Simulation summary

Crystal & System & Theory & Remark & Energy of the defect at the boundary minus that of the same defect in bulk IrAl [eV] \\
\hline
diffusion of the interstitial N along the coincidence interface of IrAl(110) with O-terminated α-quartz SiO2(0001) & matched at 10:6 surface cells, rotated by 0°, SiO2 strained by 1.4% and -0.6% & DFT (r2SCAN) & this method missed its lab check; an idealized interface & -3.56 \\
diffusion of the interstitial C along the coincidence interface of IrAl(110) with Ta-terminated WC-type TaN(0001) & matched at 9:16 surface cells, rotated by 5.9°, TaN strained by -0.4% and -4.2% & RPBE & the same calculation in r2SCAN missed its lab check; an idealized interface & -3.78 \\
diffusion of the substitutional Mg–Al-vacancy pair along the Σ3 (112)[1$\bar{1}$0] STGB of CsCl-type IrAl & - & RPBE & not checked against measurements & 0.25 \\